{"formula": "Ca3GeO5", "sg": "P-43m", "xc": "PBEsol", "lowest Γ-point phonon frequency excluding acoustic modes (imaginary reported as negative) [cm⁻¹]": 150.2, "direction-averaged optical dielectric constant": 3.620, "long-wavelength refractive index n_∞ averaged over polarisation directions": 1.903, "extraordinary minus ordinary refractive index": 0.000}